{"compound": "KRhTe₂", "space_group": "P3̄m1, No. 164", "method": "PBEsol", "formation energy from the elements [eV atom⁻¹]": -0.63}
{"compound": "potassium thiogallate (KGaS₂)", "space_group": "I4/mcm, No. 140", "method": "r2SCAN", "formation energy from the elements [eV atom⁻¹]": -1.21}
{"compound": "Sn₆AsP₅", "space_group": "Cm, No. 8", "method": "PET-OMat-S (machine-learned potential)", "remark": "doubtful: it includes the strain energy of another functional's geometry", "formation energy from the elements [eV atom⁻¹]": 0.02}
{"compound": "Nb2PtAu", "space_group": "Cmmm", "method": "LDA", "remark": "doubtful: it includes the strain energy of another functional's geometry", "formation energy from the elements [eV atom⁻¹]": -0.41}
{"compound": "Sc2Te", "space_group": "P4/nmm", "method": "r2SCAN", "remark": "doubtful: it relaxed to a cell whose proportions differ from the given one's by over 8%", "formation energy from the elements [eV atom⁻¹]": -0.85}
{"compound": "Sc2SiS", "space_group": "R-3m", "method": "PET-OMAD-S (machine-learned potential)", "formation energy from the elements [eV atom⁻¹]": -1.36}
{"compound": "boron monoselenide (BSe)", "space_group": "R3̄m, No. 166", "method": "RPA@r²SCAN", "formation energy from the elements [eV atom⁻¹]": -0.29}
{"compound": "KCu3SSe", "space_group": "P3m1", "method": "HSE06", "formation energy from the elements [eV atom⁻¹]": -0.62}
{"compound": "CsYS2", "space_group": "R-3m", "method": "r2SCAN", "formation energy from the elements [eV atom⁻¹]": -2.18}
{"compound": "RbNaLiP", "space_group": "R3m, No. 160", "method": "PET-OMat-S (machine-learned potential)", "formation energy from the elements [eV atom⁻¹]": -0.37}
{"compound": "ZrPb₂S₅Se", "space_group": "P3m1, No. 156", "method": "rVV10", "formation energy from the elements [eV atom⁻¹]": -0.61}
{"compound": "BaLaN", "space_group": "P4/nmm, No. 129", "method": "r²SCAN+D3(BJ)-ATM", "formation energy from the elements [eV atom⁻¹]": -0.89}
{"compound": "NbMo₃Pd₈", "space_group": "C2/m, No. 12", "method": "mBEEF", "formation energy from the elements [eV atom⁻¹]": -0.22}
{"compound": "Ba₂GeTe₂F₂", "space_group": "P4̄m2, No. 115", "method": "PET-MAD-S 1.6 (machine-learned potential)", "formation energy from the elements [eV atom⁻¹]": -2.38}
{"compound": "BeAg₂TiSe₄", "space_group": "I4̄, No. 82", "method": "AM05", "formation energy from the elements [eV atom⁻¹]": -0.53}
{"compound": "HfNbO₄", "space_group": "I4̄m2, No. 119", "method": "HSE06", "remark": "doubtful: it includes the strain energy of another functional's geometry", "formation energy from the elements [eV atom⁻¹]": -3.00}
{"compound": "Zr₂Ta₂Cu", "space_group": "I4/mmm, No. 139", "method": "r2SCAN", "formation energy from the elements [eV atom⁻¹]": -0.01}
{"compound": "Mg₃HgSe₂Te₂", "space_group": "P3m1, No. 156", "method": "AM05", "formation energy from the elements [eV atom⁻¹]": -0.79}
{"compound": "Sc₃GaO", "space_group": "Pm3̄m, No. 221", "method": "r²SCAN+D3(BJ)-ATM", "formation energy from the elements [eV atom⁻¹]": -1.69}
{"compound": "Cu₂MnTiS₂Se₂", "space_group": "Fmm2, No. 42", "method": "MS0", "remark": "not the ground state; doubtful: it includes the strain energy of another functional's geometry", "formation energy from the elements [eV atom⁻¹]": -0.69}
{"compound": "LaYCu₂O₄", "space_group": "P6̄m2, No. 187", "system": "2 + 2 superlattice", "method": "rev-vdW-DF2", "remark": "doubtful: it includes the strain energy of another functional's geometry", "formation energy from the elements [eV atom⁻¹]": -2.50}
{"compound": "barium magnesium fluoride (BaMgF₄)", "space_group": "Cmcm, No. 63", "method": "PBEsol", "formation energy from the elements [eV atom⁻¹]": -3.71}
{"compound": "Sr₂CuGa₃", "space_group": "Pmm2, No. 25", "method": "mBEEF", "remark": "doubtful: it includes the strain energy of another functional's geometry", "formation energy from the elements [eV atom⁻¹]": -0.41}
{"compound": "Ga₃As₂Sb", "space_group": "Cmc2₁, No. 36", "method": "PET-OMAD-S (machine-learned potential)", "formation energy from the elements [eV atom⁻¹]": -0.23}
{"compound": "CsRbLiAlH₆", "space_group": "P3m1, No. 156", "method": "RPA@r²SCAN", "formation energy from the elements [eV atom⁻¹]": -0.37}
{"compound": "Ge₂Si", "space_group": "I4/mcm, No. 140", "method": "LDA", "formation energy from the elements [eV atom⁻¹]": 0.35}
{"compound": "RuPt2Al4", "space_group": "R-3m", "method": "PET-OMAD-S (machine-learned potential)", "formation energy from the elements [eV atom⁻¹]": -0.93}
{"compound": "TiMoZn₄", "space_group": "F4̄3m, No. 216", "method": "rMS-RPBEl", "formation energy from the elements [eV atom⁻¹]": -0.12}
{"compound": "LaSn", "space_group": "Cmcm", "method": "SG4", "formation energy from the elements [eV atom⁻¹]": -0.90}
{"compound": "La2PSb", "space_group": "P4/mmm", "method": "TM", "formation energy from the elements [eV atom⁻¹]": -1.36}
{"compound": "Rb2LuGaBr3Cl3", "space_group": "P1", "method": "PBEsol", "formation energy from the elements [eV atom⁻¹]": -1.79}
{"compound": "WZr₄TiN₆", "space_group": "P4mm, No. 99", "method": "OFR2", "remark": "doubtful: it includes the strain energy of another functional's geometry", "formation energy from the elements [eV atom⁻¹]": -1.62}